DFT results

Within ωB97X-D3(BJ), the gas-phase protolysis IrH2F4 + H2 → IrH3F3 + HF is found to have a second-reactant H-H bond length for the bond that reacts of 0.76 angstrom and a Mayer bond order of the reacting H–H bond in the second reactant of 1.00.
Within ωB97X-D3(BJ), the transition state of the gas-phase protolysis SiH2(N(CH3)2)(NH2) + NH3 → SiH(N(CH3)2)(NH2)2 + H2 (singlet path) is found to have a forming-bond distance r(H–H) of 1.10 angstrom and a Mayer bond order (MBO) of the H–H bond being formed of 0.45.